Tl2Ga2SeTe3 (space group Fmm2), +0.75% uniaxial strain along [100]
functional: DFT-PBEsol
distance from thallium to the furthest atom in its first coordination sphere: 3.511 Å
strain averaged over the two transverse directions: -0.207 %

NaTlZn2F6 (space group Pmm2), at 5 GPa
functional: DFT-PBEsol
distance from thallium to the furthest atom in its first coordination sphere: 2.933 Å
relative volume variation: -5.573 %